DFT results

A nearest-neighbor C_{S}–Re_{Mo} pair in 2H-moly disulfide (2H, expt. lattice constants, q = -1, Cs defect symmetry) was studied in RPBE, where its length of the defect's C-Re bond equals 1.990 Å.